Simulation summary

Crystal & Symmetry & System & Functional & Remark & γ$_{surf}$ [J m⁻²] \\
\hline
hexagonal CdZn$_{2}$S$_{2}$Se(10-10) surface & P6$_{3}$mc & slab thickness = 10.3 Å & HSEsol & doubtful: it includes the strain energy of another functional's geometry & 0.39 \\
tetragonal BaSr$_{3}$Pd(100) surface & I4mm & slab thickness = 9.1 Å & HSE06 & doubtful: it includes the strain energy of another functional's geometry & 0.36 \\
tetragonal Hf$_{5}$MoRu$_{4}$(110) surface & P4/mmm & slab thickness = 6.8 Å & PET-OMat-S (machine-learned potential) & - & 2.18 \\
cubic VMo(001) surface & Fd-3m & slab thickness = 10.6 Å & PBEsol & - & 3.49 \\
tetragonal Zr$_{2}$Nb(100) surface & P4/nmm & slab thickness = 8.3 Å & optPBE-vdW & doubtful: it includes the strain energy of another functional's geometry & 1.82 \\
hexagonal Ti$_{4}$CuGaN$_{2}$(11-20) surface & P-6m2 & slab thickness = 4.4 Å & PET-OMat-S (machine-learned potential) & - & 2.02 \\
orthorhombic CrIr$_{2}$(001) surface & Cmcm & slab thickness = 4.2 Å & HSE06 & doubtful: it includes the strain energy of another functional's geometry & 2.76 \\
MgCd3S2Se2 & R3m & (11-20) surface, 6.3 Å film & MACE-MPA-0 (machine-learned potential) & - & 0.35 \\